Computed values

According to PBEsol ΔSCF on r2SCAN+rVV10 geometries, a Xe atom (no bond to the surface) of reacted XeF2 (split into Xe (with no bond to the surface) and 2 × F (on Ti)) on bare (101) surface of anatase TiO$_{2}$ (adsorbed at an areal density of 0.86/nm²) (remark: not checked against measurements; other products may be lower) has a Xe 3d5/2 BE shift from Xe with 2 bonded F neighbors in XeF$_{2}$ vapor of -4.66 eV. According to PBEsol ΔSCF on r2SCAN+rVV10 geometries, a Xe atom (no bond to the surface) of reacted XeF2 (split into Xe (with no bond to the surface) and 2 × F (on Ge)) on Ge(100)-(2×1), with one H on each dimer atom (coverage 0.78 per nm²) (remark: not checked against measurements; other products may be lower) has a Xe 3d5/2 BE shift from Xe with 2 bonded F neighbors in XeF$_{2}$ vapor of -4.48 eV.